DFT results

Calculations on the gas-phase dissociation MeCN → CMe + N (parent molecule: acetonitrile) with PBE0-D3(BJ)//ωB97X-D3(BJ) (remark: not checked against measurements) yield a 0 K bond dissociation energy of 9.17 eV. Calculations on the reaction SiH4(g) → SiH3* + H* (dissociative adsorption; SiH3 goes to the Ge atom and H to the Si atom) at the two atoms of one dimer (bare Si and bare Ge) on clean Si0.75Ge0.25(001)-2×1, strained to the lattice of Si (−1.0%) (2.36 nm² cell) with transition-state theory on rev-vdW-DF2//r2SCAN+rVV10 (remark: r2SCAN+rVV10 missed its lab check on barriers; one random arrangement of the alloy) yield a log10 of the rate constant in s⁻¹ from the adsorbed state at 800 °C of 10.2 and a log10 of the rate constant in s⁻¹ from the adsorbed state at 1000 °C of 10.6. With LDA, we obtain for Gd,Nb-codoped polar orthorhombic ZrO2 (Pca2₁) with 6.25% Gd and 6.25% Nb on the cation sites (zero stress, single Zr28Gd2Nb2O64 SQS, homogeneous polarization switching via Pbcm, O ions crossing the cation planes) (remark: the same calculation in r2SCAN+rVV10 missed its lab check; real films switch at far lower fields) a theoretical intrinsic coercivity from the steepest slope of the polarization-reversal path, forward of 14.2 MV/cm and a theoretical intrinsic coercivity from the steepest slope of the polarization-reversal path, backward of 14.3 MV/cm. Calculations on vacancy-mediated Mo diffusion in tetragonal Ta4N3 (No. 139) (ordered-alloy cell, substitutional defect at Ta as a complex with a Ta monovacancy) with r²SCAN yield a Bader charge on Mo at the saddle point of 0.61 e, a transition-state molybdenum magnetic moment of 0.01 μ_B, a relaxation volume at the saddle point of 3.5 Å3, a closest Mo-N contact in the saddle-point configuration of 2.10 Å and a closest Mo-Ta contact in the saddle-point configuration of 2.54 Å. With r²SCAN, we obtain for AlN (wurtzite), Li content 12.5% and P content 12.5% of cation sites (σ = 0, single SQS configuration, Al36Li6P6N48) a stiffened longitudinal acoustic velocity along c of 9.63 km s⁻¹. With rev-vdW-DF2, we obtain for an ordered monolayer of the carboxylic acid C5H10O2 (R-COOH → RCOO* + H*, R = butyl, H* on a surface anion) on bare (0001)-oriented α-Al2O3 substrate (remark: this kind of calculation missed its lab check; at one density or more, a surface atom has sunk, which raises the work function, and another form may be as low) a grafting density σ with minimum energy per molecule (σ = 2.56, 3.41 or 5.11) of 2.56 molecules/nm². With HSE06 on r2SCAN geometries, we obtain for an In atom (neighbours O at 2.03, 2.07, 2.17, 2.18 and 2.23 Å; nearest metal Ga at 2.94 Å; 2.26 Å from the defect) at an O vacancy (charge +1; the missing O was bonded to 3 In and 1 Ga; nearest metals Ga at 1.8 Å, In at 2.3 Å, In at 2.5 Å, In at 2.7 Å and Ga at 3.3 Å) in low-density amorphous InGaZnO4 (5.53 g/cm³) (remark: a learned potential made the glass; this form is never the stable one in HSE06) a l = 0 component of the spin population in the atom's PAW augmentation sphere of 0.000 electrons, a p-projected spin density integrated over the atomic PAW sphere of 0.003 electrons and a d spin density integrated over the atom's PAW sphere of 0.004 electrons. With ωB97M-V/SMD//B3LYP-D4, we obtain for Si-O bond scission in Si(OSiH3)2(CH3)-OSiH3 (low-k SiCOH cluster model) by aqueous OH⁻ in the presence of N(CH3)4⁺ (3 extra explicit H2O, [preassociated etchant] = 1 M, associative mechanism) (remark: this method missed its lab check; the change with temperature is unreliable) a ΔG‡ at 80 °C (maximum rise in G from the reactants or any prior minimum) of 65.8 kJ/mol and a log₁₀(k_TST/s⁻¹) per bond (80 °C, [preassociated etchant] = 1 M) of 3.1. Calculations on the O vacancy (V_O) in ZnO (charge +1, spin 1/2, about C3v symmetry, nucleus: Zn with 4 O at 1.96 to 2.01 Å, 5.26 Å from the atom with the most spin, mean of 3 alike) with HSE06 (remark: this charge is never the stable one; the isotropic part lacks core polarization) yield an isotropic hyperfine coupling constant of ⁶⁷Zn of 2.21 MHz and a ⁶⁷Zn anisotropic hyperfine constant b (A∥ = a + 2b) of 0.24 MHz. Calculations on tetragonal CaNi2P2 (No. 139) with r²SCAN (remark: not checked against measurements) yield a Ca-p fraction of the projected DOS at the Fermi energy of 1 %, a Ca d-state weight in the summed PDOS at EF of 6 %, a Ni s contribution to the projected density of states at the Fermi level of 2 %, a Ni-p fraction of the projected DOS at the Fermi energy of 4 %, a Ni d-state weight in the summed PDOS at EF of 54 % and a P s contribution to the projected density of states at the Fermi level of 3 %. With r2SCAN+rVV10 + harmonic transition-state theory on rescaled r2SCAN geometries and vibrations, we obtain for F hopping between interstitial positions in cubic PtAl2 (No. 225) (HF and H2 partial pressures of 1 bar each, dilute-solution approximation, compound formation neglected) (remark: not checked against measurements; a lower, broken-up form of the interstitial isn't counted; one hop wasn't confirmed by a DFT saddle, so a barrier may be higher; in at least one functional the barrier is too small to resolve) a log10 permeability in atoms/(m·s) at 100 °C of 2.3, a log10 permeability in atoms/(m·s) at 400 °C of 9.3 and a log10 permeability in atoms/(m·s) at 800 °C of 12.6. With r²SCAN, we obtain for Ni on Ru's site at the I1 stacking fault on (0001) in Ru (P63/mmc) a Bader charge on Ni at the site closest to the fault plane of 0.02 e, a dNN(Ni), site closest to fault plane of 2.649 Å, a net atomic charge of Ni from Bader analysis, far from the fault of 0.02 e, a shortest interatomic distance to Ni at a site far from the fault of 2.626 Å and a ΔV_rel at a site remote from the fault plane of -2.4 Å3. With r²SCAN, we obtain for a free-standing [2-1-10] nanowire (d = 0.47 nm) of hexagonal Pd2Si (No. 189) (8 atoms per unit cell, composition Pd5Si3) (remark: partly reconstructed from the ideal cut; magnetic here, unlike the bulk, perhaps spuriously) an average bond length change upon relaxation from the ideal cut of -0.1 % and a maximum internuclear distance across the wire of 3.8 Å. Calculations on F at the Rh Σ11 (113) symmetric tilt GB with [1-10] tilt axis (fcc) (A = 0.84 nm² per solute) with RPBE (remark: only its sign in r2SCAN was checked against measurements) yield a Rice-Wang ΔW_sep per solute, most favorable free-surface site on either side of the fracture (< 0 embrittling) of -3.44 eV. With r²SCAN, we obtain for N segregated to the Σ11 (113)[1-10] symmetric tilt GB in face-centred cubic Cu (solute coverage 1.18 atoms/nm²) (remark: this method missed its lab check) a minimum segregation energy over all sites, relative to the most stable bulk Cu site (negative if bound) of -0.61 eV. Calculations on a freestanding 1.9-nm-thick (100)-oriented thin film of cubic RuSi (No. 221) (13 atomic planes, both outermost planes Si, [010] transport at 300 K) with PBEsol on rescaled r2SCAN geometries (remark: not checked against measurements) yield a G_ball/W of 16.1 G₀/nm, a ballistic conductance per unit cross-sectional area of 0.660 ×10¹⁵ S/m², a ratio of ballistic conductance per cross-sectional area to that of the bulk of 1.45 and a relative conductivity σ/σ_bulk (constant-τ approximation, same τ for both) of 0.771. With RPBE//rev-vdW-DF2, we obtain for W(OH)/W(110) (remark: the same calculation in rev-vdW-DF2 missed its lab check) a formation energy w.r.t. W(s) + H2O(g) + H2(g) of -0.06 eV. With ωB97X-D3(BJ), we obtain for the gas-phase reaction HCl + Si(OH)(OSiH3)3 → H2O + SiCl(OSiH3)3 (second reactant: a molecular model of a lone silanol; surface modeled: silica) a H-O bond length in the first product (bond formed by the reaction) of 0.96 Å, a Mayer bond order (MBO) of the newly formed H–O bond in the first product of 1.00, a r(Si–Cl) for the bond formed in the second product of 2.06 Å, a MBO of the newly formed Si–Cl bond in product 2 of 1.12 and a Hirshfeld (stockholder) charge on the reaction-centre Si of the second product of 0.57 e. With scalar-relativistic r2SCAN, we obtain for an isolated pair of neutral Sc and In atoms (lowest electronic state found, positive if the In end is positive) a dipole moment at a separation of 0.7 Å of -2.86 D, a dipole moment at a separation of 0.8 Å of -2.49 D, a dipole moment at a separation of 0.9 Å of -2.83 D, a dipole moment at a separation of 1 Å of -3.55 D, a dipole moment at a separation of 1.1 Å of -4.27 D and a dipole moment at a separation of 1.2 Å of -4.76 D. Calculations on gaseous GeMe(CF3) (name: methyl(trifluoromethyl)germanium) with ωB97M-V//ωB97X-D3(BJ) yield a Ge 4p character of the orbital vacated on vertical ionization of 45 %, a Ge 4s character of the orbital vacated on vertical ionization of 20 %, a C 2p character of the orbital vacated on vertical ionization of 17 %, a F 2p character of the orbital vacated on vertical ionization of 8 % and an RMS radius of the orbital vacated by vertical ionization of 1.8 Å. With HSE06 on r2SCAN geometries, we obtain for an In atom (neighbours O at 2.09, 2.10, 2.12, 2.16 and 2.22 Å; nearest metal Zn at 3.12 Å; 2.29 Å from the defect) at an O vacancy (charge +2; the missing O was bonded to 4 In; nearest metals In at 2.3 Å, In at 2.3 Å, In at 2.5 Å, In at 2.6 Å and Ga at 3.7 Å) in amorphous In-Ga-Zn-O (In:Ga:Zn = 4:1:1) (remark: such values missed their lab check, which had only other elements; a learned potential made the glass) a ¹¹⁵In NMR quadrupolar coupling parameter C_Q of 370 MHz and an asymmetry ηQ of the quadrupole coupling tensor of 0.40. Calculations on (dimethylamino)trimethylsilane adsorbed on (101) surface of α-cristobalite SiO2 at a coverage of 4.9 NH2 nm⁻² (1.63 nm² of surface per supercell) with transition-state theory on optB88-vdW//r2SCAN+rVV10 (remark: not checked against measurements; the slab has a lower form; the surface is metastable, as it has a lower form) yield an activation energy of non-dissociative desorption at 250 °C (Arrhenius) of 0.71 eV, a decadic logarithm of the molecular desorption rate constant in s⁻¹ at 150 °C of 8.7, a decadic logarithm of the molecular desorption rate constant in s⁻¹ at 250 °C of 10.3, a decadic logarithm of the molecular desorption rate constant in s⁻¹ at 350 °C of 11.4 and a decadic logarithm of the molecular desorption rate constant in s⁻¹ at 450 °C of 12.1. With r2SCAN+rVV10//rev-vdW-DF2, we obtain for monoclinic Ir3Si5 (No. 14) (remark: on a k-mesh that can miss the band edges) a calculated band-gap energy of 1.13 eV. Experimentally, it has a band gap of 1.2 eV (monoclinic, 300 K). With LAK on r2SCAN geometries, we obtain for an In atom (bonded to 5 O; to 6 O without the defect; 2.15 Å from the defect) at an O vacancy (charge 0; the missing O was bonded to 3 In; nearest metals In at 1.7 Å, In at 2.0 Å, In at 2.1 Å, In at 3.7 Å and In at 3.7 Å) in indium gallium oxide (amorphous, 3 In per 1 Ga) (remark: such values missed their lab check, which had only other elements; a learned potential made the glass; the structure isn't a minimum in HSE06; it may ionize in a larger cell) a ¹¹⁵In NMR quadrupolar coupling parameter C_Q of -154 MHz.